DFT results

Q: What does HSE06 hybrid DFT give for C on Si's site near the interface of nitrided SiO2 on the polar faces of 4H-SiC (5.8 Å into the 4H-SiC from interface 1, the Si face, (0001), of 4H-SiC against nitrided SiO2, at a site bonded to 4 C) (remark: one site in one model; this method missed its lab check)?
A: The isotropic C-13 hyperfine coupling of the atom with the most spin (charge state +1) is 83.4 MHz.